Calculated properties

Formula; Space group; System; Functional; Remark; Result
Co₂Sn₃Te₃; R3̄, no. 148; (011̄2)-oriented surface, terminated by half a layer of Sn, with Te beneath, from the bulk band edges; r²SCAN; -; electron affinity χ 3.94 eV
TbTaO₄; C2/c, no. 15; Cl_O center, crystallographic site 8f, atomic coordinates (0.16, 0.29, 0.66); r2SCAN with HSE06 band edges; further charges may be stable; "number of unpaired electrons per defect of charge +1 0.00; number of unpaired electrons per defect of charge 0 1; number of unpaired electrons per defect of charge -1 0.00"
Tl₃Pm₂ErTe₆; C2/m, no. 12; -; r2SCAN+rVV10; -; V/N 34.8 A^3/atom
antiferrodistortive SrTiO₃; -; V_Ti center; r2SCAN with HSE06 band edges; "further charges may be stable; By its imaginary polar vibration the perfect crystal would distort at 0 K, and these numbers are for the undistorted form"; "number of unpaired electrons per defect of charge +2 0.00; number of unpaired electrons per defect of charge +1 1; number of unpaired electrons per defect of charge -4 0.00"
RuAsSe; P2₁, no. 4; Br_Se center, 2a position with (x, y, z) = (0.35, 0.88, 0.88); r2SCAN with HSE06 band edges; further charges may be stable; "number of unpaired electrons per defect of charge +1 0.00; number of unpaired electrons per defect of charge 0 1"
HfNiCuSi₂; I4̄m2, no. 119; (001)-oriented surface, terminated by half a layer of NiCu, with Si beneath; r²SCAN; -; directionally averaged tensile surface stress 0.5 N/m
In4Te3Se; P2/c; (121) surface, ending in In4Te3Se over In4Te3Se; r2SCAN+rVV10; -; Δz of surface Se (positive away from the slab center) -0.04 Å
rutile MgF2; P42/mnm; (110) surface, ending in F over Mg2F2, from the bulk band edges; r²SCAN; -; electron affinity χ 2.21 eV
α-Al₂O₃; -; electron self-trapping; r²SCAN; no self-trapped carrier was found; energy gain upon self-trapping 0.00 eV
V₃Se₄; C2/m, no. 12; dilute solid solution of phosphorus; r²SCAN; "it replaces Se; with a chemical potential of -0.98 eV for the replaced atom"; solution enthalpy referenced to the pure solute element 0.17 eV
hexagonal CsCdBr₃; -; V_Cs center; r2SCAN+rVV10 with HSE06 band edges; further charges may be stable; "ZPL (e⁻ capture at q = 0) 3.27 eV; relaxation energy E_rel (electron capture, initial charge 0) 1.13 eV; average vibrational quantum for electron capture by a centre of charge 0 16 meV; lower-bound Huang-Rhys factor for capture of an electron by the defect with charge 0 70.9; configuration-coordinate crossing-point barrier for electron capture by the 0 charge state 1.02 eV; Eem (radiative e⁻ capture, initial charge 0) 2.15 eV"
CaTiSiO5; C2/c; O vacancy, site 4e at 0 0.07 0.25, in the growth that favours it most; r2SCAN with HSE06 band edges; further charges may be stable; "defect formation energy of the +2 charge state for EF at the valence band edge -6.71 eV; defect formation energy of the +1 charge state for EF at the valence band edge -2.89 eV"
Cu₂InAlTe₄; I4̄2m, no. 121; Hᵢ center, at the chemical potential limit most favorable to the defect; r2SCAN+rVV10 with HSE06 band edges; -; defect formation energy at mid-gap 1.79 eV
CaFe2O4-type SrIn₂O₄; -; Li_Sr center; r2SCAN with HSE06 band edges; -; "(1+/1-) CTL above the VBM 0.96 eV; (1+/1-) CTL below the CBM 2.51 eV"
monoclinic ZrO2; P21/c; Si on Zr's site next to interstitial F; HSE06; "Si_Zr–F_i can rearrange into a lower defect; the host may rearrange around Si_Zr–F_i(+2); shallow levels aren't counted"; most positive stable charge state 2 e
AgMg₂GaTe₄; I4̄2m, no. 121; F_Te center; r2SCAN+rVV10 with HSE06 band edges; further charges may be stable; photoluminescence linewidth at 300 K for recombination of a valence-band hole with the defect in charge state -1 0.45 eV
HfTiN; Cmmm, no. 65; (010)-oriented surface, Hf-terminated, with Ti₂N₂ beneath; r²SCAN; -; Δz of surface Hf (positive away from the slab center) -0.15 Å
Ag₅BiO₄; P2₁/c, no. 14; (101̄)-oriented surface, terminated by half a layer of Ag, with O, O, Ag₂Bi, Ag₂O₄, Ag₂Bi, O, O, 4 Ag and O beneath, from the bulk band edges; HSE06; -; IP 5.57 eV
Sr₄Cu₃Mn₂O₄S₄; Ibam, no. 72; (011)-oriented surface, terminated by half a layer of Mn, with S beneath; r²SCAN; -; work function Φ 3.32 eV
CdSnAsP; R3m, no. 160; (011̄2)-oriented surface, AsP-terminated, with Sn beneath and, on the other side, Cd-terminated, with Sn beneath; r2SCAN+rVV10; -; "average surface energy 0.83 J/m^2; isotropic part of the mean tensile surface stress 0.5 N/m"
Sr₂CrN₃; P1̄, no. 2; S_N center, 2i site, fractional coordinates 0.13, 0.35, 0.74, growth regime where this defect forms most readily; r2SCAN with HSE06 band edges; -; defect formation energy at mid-gap 2.16 eV
CsNi₂F₆; Fd3̄m, no. 227; (100)-oriented surface, CsF₄-terminated, with F beneath and, on the other side, F-terminated, with 2 Ni beneath; r²SCAN; -; "average surface energy 0.71 J/m^2; isotropic part of the mean tensile surface stress 0.1 N/m"
Ba₂Sc₂(B₂O₅)(BO₃)₂; C2/c, no. 15; Hᵢ center; HSE06; -; "(1+/1-) CTL above the VBM 3.54 eV; (1+/1-) CTL below the CBM 1.78 eV"
C12H18Br4; Cc; H vacancy, site 4a at 0.39 0.4 0.06; DD-RSH-CAM; further charges may be stable; "(1+/0) CTL above the VBM 1.78 eV; (1+/0) CTL below the CBM 5.45 eV; (0/1-) CTL above the VBM 4.14 eV; (0/1-) CTL below the CBM 3.09 eV"
h-BN; P6₃/mmc, no. 194; (Be_B–B_N) defect complex; HSE06; "B_N–Be_B(+3) may not be converged; shallow levels aren't counted"; most positive stable charge state 3 e
Cu3SbS4; Pmn21; (110) surface, ending in CuS over S; r²SCAN; -; E_surf 0.25 J/m^2
wurtzite GaN; P63mc; Mg on Ga's site next to P on N's site; HSE06; Mg_Ga–P_N can rearrange into a lower defect; "(0/1-) CTL above the VBM 1.07 eV; (0/1-) CTL below the CBM 2.13 eV"
B-Ta₂O₅; -; Arᵢ center, at the chemical potential limit most favorable to the defect; r2SCAN with HSE06 band edges; further charges may be stable; "defect formation energy of the +3 charge state for EF at the valence band edge 0.22 eV; defect formation energy of the +2 charge state for EF at the valence band edge 1.84 eV; defect formation energy of the +1 charge state for EF at the valence band edge 3.68 eV; defect formation energy of the 0 charge state for EF at the valence band edge 5.04 eV; defect formation energy of the -1 charge state for EF at the valence band edge 9.79 eV"
w-AlN; -; (Si_Al–Mg_Al) defect complex; r²SCAN; -; "binding energy of the complex for (Mg_Al-Si_Al)¹⁺ formed from Mg_Al⁰ + Si_Al¹⁺ (energy cost of separating the pair) 0.23 eV; binding energy of the complex for (Mg_Al-Si_Al)⁰ formed from Mg_Al¹⁻ + Si_Al¹⁺ (energy cost of separating the pair) 0.66 eV"
GdTl₃; Pm3̄m, no. 221; (110)-oriented surface, terminated by half a layer of Tl, with GdTl beneath; r²SCAN; -; work function Φ 3.78 eV
BeCdGe2P4; I-4; (001) surface, ending in half a plane of P over BeGe, from the bulk band edges; HSE06; -; IP 5.94 eV
Ti₀.₇₆₇Zr₀.₂₃₃N; Fm3̄m, no. 225; chemically disordered alloy; r²SCAN; -; "alloy formation energy relative to the end members 46.7 meV atom⁻¹; regular-solution interaction parameter 0.522 eV per shared site; ρ_calc 5.89 g cm⁻³; excess volume over the linear Vegard interpolation between end members 1.0 %"